First-principles data

| crystal | space group | system | method | result |
|---|---|---|---|---|
| Ti2TaMoSi4 | Pmm2, orthorhombic | -1.5% biaxial strain in the (001) plane | DFT-PBE | largest Ta–ligand distance in the first coordination shell 2.986 Å |
| ordered Ta0.25Nb0.75As0.25P0.75 | Cm, monoclinic | +2% biaxial strain in the (001) plane | DFT-PBEsol | largest Ta–ligand distance in the first coordination shell 2.613 Å; lattice strain perpendicular to the (001) planes -1.595 % |
| TaPtSe4 | C2/m, monoclinic | at 1 GPa | PBE+D3(BJ) | largest Ta–ligand distance in the first coordination shell 2.593 Å; ΔV/V_0 -2.365 % |
| ditantalum pentoxide | Cmmm, orthorhombic | -1.2% biaxial strain in the (001) plane | DFT-PBEsol | largest Ta–ligand distance in the first coordination shell 2.169 Å; lattice strain perpendicular to the (001) planes 0.132 % |
| Ti2TaAl3 | Pmmm | - | DFT-PBEsol | largest Ta–ligand distance in the first coordination shell 2.841 Å |
| TiTaSiGe | Pmmm, orthorhombic | +1.5% biaxial strain in the (001) plane | DFT-PBEsol | largest Ta–ligand distance in the first coordination shell 2.953 Å; lattice strain perpendicular to the (001) planes -1.405 % |
| TiTaSi4 | Amm2, orthorhombic | +0.5% uniaxial strain along [010] | DFT-PBEsol | largest Ta–ligand distance in the first coordination shell 2.923 Å; mean transverse strain ε_trans -0.165 % |
| Ta2NbC3 | Immm | -3.6% uniaxial strain along [100] | DFT-PBEsol | largest Ta–ligand distance in the first coordination shell 2.232 Å; mean transverse strain ε_trans 0.947 % |
| TaVWN3 | Amm2, orthorhombic | at 3 GPa | DFT-r2SCAN | largest Ta–ligand distance in the first coordination shell 2.188 Å; ΔV/V_0 -0.814 % |
| TaVO5 | P2_1/m, monoclinic | +3% biaxial strain in the (010) plane | DFT-r2SCAN | largest Ta–ligand distance in the first coordination shell 2.338 Å; lattice strain perpendicular to the (010) planes -2.148 % |
| Hf2ZrTaSe8 | P2/m, monoclinic | -1% uniaxial strain along [010] | r2SCAN+D3(BJ) | largest Ta–ligand distance in the first coordination shell 2.617 Å |
| aluminum orthotantalate | Cmc2_1, orthorhombic | -1.5% biaxial strain in the (001) plane | DFT-PBEsol | largest Ta–ligand distance in the first coordination shell 2.024 Å; lattice strain perpendicular to the (001) planes 1.926 % |
| ZrTaTi2Si4 | Pmm2, orthorhombic | - | DFT-PBEsol | largest Ta–ligand distance in the first coordination shell 2.927 Å |
| Ta2CrC3 | Immm, orthorhombic | +2% biaxial strain in the (001) plane | DFT-PBEsol | largest Ta–ligand distance in the first coordination shell 2.230 Å; lattice strain perpendicular to the (001) planes -1.409 % |
| 1T'-TaTe2 | C2/m | -4.5% uniaxial strain along [100] | PBE+D3(BJ) | largest Ta–ligand distance in the first coordination shell 2.891 Å; mean transverse strain ε_trans 1.127 % |
| Ta2Mo3Co3 | Amm2, orthorhombic | - | DFT-PBE | largest Ta–ligand distance in the first coordination shell 3.147 Å |
| SbTaCl8 | Cmmm, orthorhombic | at 2 GPa | PBE+D3(BJ) | largest Ta–ligand distance in the first coordination shell 2.378 Å; ΔV/V_0 -9.215 % |
| Ti3TaSi4 | Pmmm | -1.2% uniaxial strain along [001] | DFT-PBEsol | largest Ta–ligand distance in the first coordination shell 2.864 Å; mean transverse strain ε_trans 0.547 % |
| Ta2NbN3 | Pmm2 | +2% uniaxial strain along [010] | DFT-PBEsol | largest Ta–ligand distance in the first coordination shell 2.167 Å; mean transverse strain ε_trans -0.504 % |
| Ti3TaSi8 | Cm, monoclinic | +3.6% uniaxial strain along [010] | DFT-PBEsol | largest Ta–ligand distance in the first coordination shell 2.830 Å; mean transverse strain ε_trans -0.952 % |
| HfTaSi | Amm2, orthorhombic | +1.5% uniaxial strain along [010] | DFT-PBE | largest Ta–ligand distance in the first coordination shell 2.976 Å; mean transverse strain ε_trans -0.587 % |
| Ta2NbAl9 | Fmmm | -0.8% uniaxial strain along [001] | DFT-PBE | largest Ta–ligand distance in the first coordination shell 2.886 Å; mean transverse strain ε_trans 0.108 % |
| TaTi2Al6 | C222, orthorhombic | at 5 GPa | DFT-r2SCAN | largest Ta–ligand distance in the first coordination shell 2.855 Å; ΔV/V_0 -4.023 % |
| ordered TaSi0.5Ge0.5 | Pmm2, orthorhombic | +1% uniaxial strain along [010] | DFT-PBEsol | largest Ta–ligand distance in the first coordination shell 3.159 Å; mean transverse strain ε_trans -0.412 % |